Computed values

Calculations on LaOs4B4 (P42/n) (r2SCAN structure) with PBEsol yield a mean Fermi velocity v_F of 1.83 ×10⁵ m/s. With r²SCAN+rVV10, we obtain for a Cl atom (bonded to Al and 2 Ru of the surface) of reacted ClF3 (split into Cl (on Al and Ru), F (on Al and Ru) and 2 × F (on Al)) on clean (110) surface of RuAl (coverage 1.00 × 10¹⁴ cm⁻²) (remark: other products may be lower) an adsorbate–substrate bond distance d(Cl–Al) of 2.33 Å, a d_min(Cl_ads–Ru_surf) of 2.53 Å, a d_max(Cl–Ru) to the surface of 2.54 Å and a height above the topmost non-hydrogen atom of the adsorbate-free surface of 1.9 Å. With r²SCAN-D4//ωB97X-D3(BJ), we obtain for the gas-phase dissociation Ga(OH) → Ga + OH (remark: not checked against measurements) a bond dissociation energy D_0 of 4.62 eV. With r²SCAN+rVV10, we obtain for a free-standing (210) film of 5 cation layers cut from antipolar orthorhombic (Pbca) Hf0.5Zr0.5O2 (indexed on a 10.0 × 5.2 × 5.1 Å cell, Hf and Zr in alternate planes, bare) (remark: this method missed its lab check) a bulk-referenced out-of-plane strain between cation planes 1 and 2 (labeled from the higher-vacuum-level side) of -10.2 %, a bulk-referenced out-of-plane strain between cation planes 2 and 3 (labeled from the higher-vacuum-level side) of 3.8 %, a bulk-referenced out-of-plane strain between cation planes 3 and 4 (labeled from the higher-vacuum-level side) of 5.8 % and a bulk-referenced out-of-plane strain between cation planes 4 and 5 (labeled from the higher-vacuum-level side) of -16.0 %.